{"compound": "GeBi2Te4", "system": "S-for-Te substitution (S_Te) (next to 3 Bi) in a sheet, 1 in 16", "method": "r2SCAN meta-GGA", "remark": "doubtful", "ionization potential [eV]": 4.89}
{"compound": "monoclinic SnGe2Si5", "space_group": "Cm", "method": "DFT (PBEsol)", "calculated band gap Eg [eV]": 0.28}
{"compound": "hexagonal PbI2 (lead iodide)", "space_group": "P6_3mc", "system": "free-standing 2D crystal, 4 layers", "method": "r2SCAN+rVV10", "ionization potential [eV]": 6.40}
{"compound": "monoclinic silver(II) oxide", "method": "r2SCAN meta-GGA", "a-axis length [Å]": 5.791, "b-axis lattice constant [Å]": 3.523, "c [Å]": 5.540, "density [g cm⁻³]": 7.615, "mean nearest-neighbour distance [Å]": 2.055, "β angle of the conventional unit cell [°]": 107.1, "lab value": "density 7.5 g/cm³ (298 K)"}
{"compound": "monoclinic IrPd2NiGe2", "space_group": "P2_1/m", "method": "SevenNet-0 (machine-learned potential)", "lowest Γ-point phonon frequency excluding acoustic modes (imaginary reported as negative) [cm-1]": 49.77}
{"compound": "monoclinic W2MoSi6 (100) surface", "space_group": "C2/m", "system": "5.9 Å film", "method": "DFT (PBE)", "work function φ [eV]": 4.86}
{"compound": "211 MAX phase vanadium aluminum carbide (11-20) surface", "system": "4.3 Å film", "method": "DFT (PBEsol)", "mean nearest-neighbour distance [Å]": 2.106, "z_max − z_min of the slab's atomic positions [Å]": 2.928, "shortest interatomic distance [Å]": 1.918}
{"compound": "orthorhombic Ta3CN2 (010) surface", "space_group": "Amm2", "system": "4.6 Å film", "method": "DFT (PBEsol)", "E_surf [J m⁻²]": 3.58}
{"compound": "CuSe", "space_group": "P4/nmm", "system": "sheet, 1 layer", "method": "revPBE+D3(BJ)", "remark": "doubtful: it includes the strain energy of another functional's geometry", "ΔHf [eV per atom]": 0.25}
{"compound": "monoclinic Pb3GeTeSe3", "space_group": "Cm", "method": "DFT (PBE)", "density [g cm⁻³]": 7.104, "mean nearest-neighbour distance [Å]": 2.840, "a-axis length [Å]": 8.954, "b-axis lattice constant [Å]": 8.899, "c [Å]": 6.212, "β angle of the conventional unit cell [°]": 90.07}
{"compound": "tetragonal HgIn2", "space_group": "I4/mmm", "system": "Cd-for-In substitution (Cd_In), 25% Cd", "method": "r2SCAN+rVV10", "DOS within ~0.4 eV of EF [states/eV per atom]": 0.372}
{"compound": "alpha-quartz GeO2", "space_group": "P3221", "system": "(0001) surface, 7.6 Å film", "method": "PBE+D3", "electron affinity [eV]": 5.48}
{"compound": "rhombohedral InAlS3", "space_group": "R3c", "method": "DFT (PBEsol)", "atomic volume [A^3/atom]": 19.2}
{"compound": "ZnTe", "system": "(10-10) film, about 7 Å thick", "method": "PBE+D3(BJ)", "ionization potential [eV]": 5.15}
{"compound": "monoclinic ZrSe3 (zirconium triselenide)", "space_group": "P2_1/m", "system": "free-standing 2D crystal, 2 layers", "method": "r2SCAN+D3(BJ)", "cleavage energy [J m⁻²]": 0.37}
{"compound": "tetragonal MnAu4 (110) surface", "space_group": "I4/m", "system": "9.1 Å film", "method": "r2SCAN meta-GGA", "work function φ [eV]": 4.86}